CH3C(C)CHC(CH3)CHO* + O* → CH3C(C)CC(CH3)CHO* + OH* step on the (10-11) surface of Ru by harmonic transition-state theory on rev-vdW-DF2 (remark: this method missed its lab check on barriers) => log10 of the site-normalized forward rate constant in s⁻¹ at unit coverages, 200 °C -4.6, log10 of the site-normalized forward rate constant in s⁻¹ at unit coverages, 300 °C -1.2, log10 of the site-normalized forward rate constant in s⁻¹ at unit coverages, 400 °C 1.1, log10 k_b (s⁻¹ per site, unit coverages) at 300 °C 0.6
the reaction AlH2Br* → AlHBr* + H* on W(110) by harmonic transition-state theory on optB88-vdW//rev-vdW-DF2 (remark: the same calculation in rev-vdW-DF2 missed its lab check on barriers) => lg(k_fwd/s⁻¹) at 200 °C 12.8, lg(k_fwd/s⁻¹) at 300 °C 12.8, lg(k_fwd/s⁻¹) at 400 °C 12.8, log10 k_b (s⁻¹ per site, unit coverages) at 300 °C 11.4, log10 of the reaction probability per gas-surface collision at 300 °C 0.0
the reaction TiCp(NH)* + H* → Ti(NH)* + CpH* on N/Ti-terminated TiN(100) by harmonic transition-state theory on r2SCAN+rVV10//rev-vdW-DF2 (remark: the same calculation in rev-vdW-DF2 missed its lab check on barriers; only an estimate, as no saddle converged) => log10 of the site-normalized forward rate constant in s⁻¹ at unit coverages, 200 °C -16.4, log10 of the site-normalized forward rate constant in s⁻¹ at unit coverages, 300 °C -11.1, log10 of the site-normalized forward rate constant in s⁻¹ at unit coverages, 400 °C -7.3, log10 k_b (s⁻¹ per site, unit coverages) at 300 °C 11.7
splitting of surface-bound SiHCl2 into surface-bound SiHCl and one chlorine adatom on the molybdenum/silicon-terminated (110) face of tetragonal MoSi2 by harmonic transition-state theory on optB88-vdW//rev-vdW-DF2 (remark: the same calculation in rev-vdW-DF2 missed its lab check on barriers) => lg(k_fwd/s⁻¹) at 200 °C 12.3, lg(k_fwd/s⁻¹) at 300 °C 12.5, lg(k_fwd/s⁻¹) at 400 °C 12.6, log10 k_b (s⁻¹ per site, unit coverages) at 300 °C 9.7
the reaction (CH3)3CNH2* → CH3C(CH2)(CH3)NH2* + H* on Rh(111) by harmonic transition-state theory on r2SCAN+rVV10//rev-vdW-DF2 (remark: the same calculation in rev-vdW-DF2 missed its lab check on barriers; the slab's lower magnetic state isn't used) => lg(k_fwd/s⁻¹) at 200 °C 7.3, lg(k_fwd/s⁻¹) at 300 °C 8.2, lg(k_fwd/s⁻¹) at 400 °C 8.9, log10 k_b (s⁻¹ per site, unit coverages) at 300 °C 6.9, log10 of the reaction probability per gas-surface collision at 300 °C 0.0
reaction Ir(EtCp)(chd)* → Ir(cyclo[C(CHCH3)CHCHCHCH])(chd)* + H* on Ir(211), chd: 1,3-cyclohexadiene by harmonic transition-state theory on optB88-vdW//rev-vdW-DF2 (remark: the same calculation in rev-vdW-DF2 missed its lab check on barriers; the saddle is mainly another motion than the bond's breaking) => lg(k_fwd/s⁻¹) at 200 °C 8.7, lg(k_fwd/s⁻¹) at 300 °C 9.3, lg(k_fwd/s⁻¹) at 400 °C 9.8, log10 k_b (s⁻¹ per site, unit coverages) at 300 °C -2.5, log10 of the reaction probability per gas-surface collision at 300 °C 0.0
the reaction Al(CH3)3* + MoBr4* → Al(CH3)3Br* + MoBr3* on Mo(110) by harmonic transition-state theory on optB88-vdW//rev-vdW-DF2 (remark: the same calculation in rev-vdW-DF2 missed its lab check on barriers; close to its periodic image, so may depend on the cell's size; only an estimate, as no saddle converged; a reactant or product has no intact minimum) => log10 of the site-normalized forward rate constant in s⁻¹ at unit coverages, 200 °C 10.1, log10 of the site-normalized forward rate constant in s⁻¹ at unit coverages, 300 °C 10.6, log10 of the site-normalized forward rate constant in s⁻¹ at unit coverages, 400 °C 11.0
the reaction CHCHCHCHCC* → CCHCHCHCC* + H* on Si-terminated tetragonal WSi2(112) by harmonic transition-state theory on RPBE//rev-vdW-DF2 (remark: the surface itself rearranges) => lg(k_fwd/s⁻¹) at 200 °C 0.0, lg(k_fwd/s⁻¹) at 300 °C 2.3, lg(k_fwd/s⁻¹) at 400 °C 4.0, log10 k_b (s⁻¹ per site, unit coverages) at 300 °C 1.8
CH2CHCCH* → CHCHCCH* + H* on the Ni/Si-terminated NiSi(010) surface (lattice parameters b < a < c) by harmonic transition-state theory on RPBE//rev-vdW-DF2 => lg(k_fwd/s⁻¹) at 200 °C 4.3, lg(k_fwd/s⁻¹) at 300 °C 5.9, lg(k_fwd/s⁻¹) at 400 °C 7.0, log10 k_b (s⁻¹ per site, unit coverages) at 300 °C 5.2, log10 of the reaction probability per gas-surface collision at 300 °C 0.0
reaction Ti(N(CH3)2)3(Cp)* → Ti(N(CH3)2)3* + (Cp)* on Si-terminated C54-TiSi2(111) by harmonic transition-state theory on RPBE//rev-vdW-DF2 (remark: a much lower path may exist; DFT didn't follow the whole path; the reactant is unbound in this method, so this means little) => lg(k_fwd/s⁻¹) at 200 °C 0.4, lg(k_fwd/s⁻¹) at 300 °C 2.7, lg(k_fwd/s⁻¹) at 400 °C 4.4
fragmentation of surface-bound [Al(N(CH3)2)2(acac)] into Al(N(CH3)2)2 and acac adsorbates on the aluminum/iridium-terminated (110) facet of IrAl, acac: acetylacetonate by harmonic transition-state theory on rev-vdW-DF2 (remark: this method missed its lab check on barriers; the saddle has no imaginary mode on a rigid slab; the barrier may be too low, as DFT didn't follow the whole path) => lg(k_fwd/s⁻¹) at 200 °C 5.5, lg(k_fwd/s⁻¹) at 300 °C 7.2, lg(k_fwd/s⁻¹) at 400 °C 8.5, log10 k_b (s⁻¹ per site, unit coverages) at 300 °C 7.8, log10 of the reaction probability per gas-surface collision at 300 °C 0.0
the reaction Si2H6* + F* → SiH3SiH2* + HF* on Si-terminated IrSi(011) (axes b < a < c) by harmonic transition-state theory on rev-vdW-DF2 (remark: this method missed its lab check on barriers; the path may rise further; only an estimate, as no saddle converged) => log10 of the site-normalized forward rate constant in s⁻¹ at unit coverages, 200 °C 8.5, log10 of the site-normalized forward rate constant in s⁻¹ at unit coverages, 300 °C 9.1, log10 of the site-normalized forward rate constant in s⁻¹ at unit coverages, 400 °C 9.6
O-transfer step from adsorbed CH3C(O)CHO to the Cu(111) surface, CH3C(O)CHO* → CH3C(CH)O* + O* by harmonic transition-state theory on rev-vdW-DF2 (remark: this method missed its lab check on barriers) => lg(k_fwd/s⁻¹) at 200 °C -1.9, lg(k_fwd/s⁻¹) at 300 °C 0.7, lg(k_fwd/s⁻¹) at 400 °C 2.6, log10 k_b (s⁻¹ per site, unit coverages) at 300 °C 2.9, log10 of the reaction probability per gas-surface collision at 300 °C -8.5
breakdown of Al(CH3)F2 already adsorbed on Al/Co-terminated CoAl(110) into AlF2* and CH3* by harmonic transition-state theory on optB88-vdW//rev-vdW-DF2 (remark: the same calculation in rev-vdW-DF2 missed its lab check on barriers; no saddle, as the path falls straight to the products) => lg(k_fwd/s⁻¹) at 200 °C 8.8, lg(k_fwd/s⁻¹) at 300 °C 9.3, lg(k_fwd/s⁻¹) at 400 °C 9.7, log10 k_b (s⁻¹ per site, unit coverages) at 300 °C 8.0, log10 of the reaction probability per gas-surface collision at 300 °C 0.0
reaction AlH2(iPr-amd)* → AlH(iPr-amd)* + H* on Al/Ni-terminated NiAl(110), iPr-amd: N,N'-diisopropylacetamidinate by harmonic transition-state theory on RPBE//rev-vdW-DF2 => lg(k_fwd/s⁻¹) at 200 °C 12.7, lg(k_fwd/s⁻¹) at 300 °C 12.8, lg(k_fwd/s⁻¹) at 400 °C 12.9, log10 k_b (s⁻¹ per site, unit coverages) at 300 °C 11.5, log10 of the reaction probability per gas-surface collision at 300 °C 0.0
Al(CH3CH(CH2)CH3)Cl* → AlCl* + CH3CH(CH2)CH3* on the Al-terminated Al3Ti(110) surface by harmonic transition-state theory on r2SCAN+rVV10//rev-vdW-DF2 (remark: the same calculation in rev-vdW-DF2 missed its lab check on barriers) => lg(k_fwd/s⁻¹) at 200 °C 7.9, lg(k_fwd/s⁻¹) at 300 °C 9.0, lg(k_fwd/s⁻¹) at 400 °C 9.5, log10 k_b (s⁻¹ per site, unit coverages) at 300 °C 13.1
reaction CHCHCHCCH* → CHCHCH* + CHC* on Si-terminated MnP-type RhSi(011) (axes b < a < c) by harmonic transition-state theory on optB88-vdW//rev-vdW-DF2 (remark: the same calculation in rev-vdW-DF2 missed its lab check on barriers) => lg(k_fwd/s⁻¹) at 200 °C -0.3, lg(k_fwd/s⁻¹) at 300 °C 2.1, lg(k_fwd/s⁻¹) at 400 °C 3.8, log10 k_b (s⁻¹ per site, unit coverages) at 300 °C 3.3
elementary step Ta(CH3O)2N* → Ta(CH3O)2* + N* over the nitrogen-terminated (10-11) facet of ε-phase TaN by harmonic transition-state theory on rev-vdW-DF2 (remark: this method missed its lab check on barriers) => lg(k_fwd/s⁻¹) at 200 °C -1.9, lg(k_fwd/s⁻¹) at 300 °C 0.8, lg(k_fwd/s⁻¹) at 400 °C 2.7, log10 k_b (s⁻¹ per site, unit coverages) at 300 °C 9.5
formation of Mo(NH)F3* and H* from Mo(NH2)F3* on the Mo/N-terminated β-Mo2N(001) slab by harmonic transition-state theory on r2SCAN+rVV10//rev-vdW-DF2 (remark: the same calculation in rev-vdW-DF2 missed its lab check on barriers; may include the slab's own magnetism; the program warned about an electronic state) => lg(k_fwd/s⁻¹) at 200 °C -0.6, lg(k_fwd/s⁻¹) at 300 °C 1.8, lg(k_fwd/s⁻¹) at 400 °C 3.5
splitting of chemisorbed Al(C2H5)3I into adsorbed Al(C2H5)3 and an iodine adatom on Al-terminated θ-CuAl2(001) by harmonic transition-state theory on RPBE//rev-vdW-DF2 (remark: only an estimate, as no saddle converged) => lg(k_fwd/s⁻¹) at 200 °C 8.8, lg(k_fwd/s⁻¹) at 300 °C 9.5, lg(k_fwd/s⁻¹) at 400 °C 10.0, log10 k_b (s⁻¹ per site, unit coverages) at 300 °C 10.3
the reaction CH2CC* → CHCC* + H* on Si-terminated Mo5Si3(110) by harmonic transition-state theory on r2SCAN+rVV10//rev-vdW-DF2 (remark: the same calculation in rev-vdW-DF2 missed its lab check on barriers) => lg(k_fwd/s⁻¹) at 200 °C 2.9, lg(k_fwd/s⁻¹) at 300 °C 4.7, lg(k_fwd/s⁻¹) at 400 °C 6.0, log10 k_b (s⁻¹ per site, unit coverages) at 300 °C 4.5